DFT results

GGA-PBE gives Hf<sub>2</sub>Zr<sub>2</sub>CN<sub>3</sub> (R-3m, #166) ((0001) in-plane biaxial strain of +3%) a volume of 12.6 Å³/atom. revTPSS gives In<sub>4</sub>BSc<sub>3</sub>N<sub>8</sub> (P3m1, #156) a volume of 14.3 Å³/atom.